Formula; Space group; Theory; Result
ZnAlAsTe; R3m; r²SCAN+rVV10; "density 4.85 g/cm³; energy above competing phases 49 meV/atom; cohesive energy 3.26 eV/atom"
NiSi3P4; I-42m; r2SCAN; formation energy -0.29 eV/atom